Calculated properties

compound; symmetry; system; functional; remark; result; measured
Nb2O5; C2/m; -; PET-OMAD-S (machine-learned potential); "doubtful: a label or description may not fit the structure that was computed; without LO-TO splitting"; highest Γ-point phonon frequency 939 1/cm; highest zone-centre phonon = 995 cm⁻¹ (N, 298 K)
W3NbC4; Amm2; -; r2SCAN meta-GGA; -; cell volume per atom 11 Å³ per atom; -
zincblende zinc monosulfide; F-43m, No. 216; uniaxial strain ∥ [001]: +2%; PBEsol+U+D3(BJ)-ATM; -; "lowest q = 0 optical phonon frequency ν_opt (minus sign if imaginary) 291.3 1/cm; relative permittivity εr (electronic contribution, averaged over directions) 5.842; orientationally averaged refractive index in the long-wavelength limit 2.417; birefringence Δn (ne − no) 0.021"; "unstrained ZnS (cubic, F-43m): refractive index = 2.3 (at 1060 nm, 298 K); unstrained ZnS (wurtzite, P63mc): size of the birefringence = 0.004 (single crystal, at 1400 nm); unstrained ZnS (zincblende, F-43m): electronic permittivity = 5"
SnGe4Si7; P3m1; -; r2SCAN+SOC; -; theoretical Eg 0.0 eV; -